Calculated properties

We ran DFT-r2SCAN on As1 Nb1 O5 (P2$_1$2$_1$2$_1$, no. 19) and found that its density is 3.75 g/cm³, its energy above competing phases is 12 meV/atom and its cohesive energy is 5.46 eV/atom.
We ran DFT-HSE06 on TlGeAsO6 (P2/m) and found that its calculated least direct gap is 2.50 eV and its calculated band gap with spin-orbit coupling is 2.39 eV.